First-principles data

We ran DFT-HSE06 on MgBaGe (space group P4/nmm, tetragonal) (DFT-r2SCAN optimised crystal structure) (remark: its Fermi surface is small, so slight doping could change this greatly) and found that its mean Fermi velocity is 5.05 ×10⁵ m/s.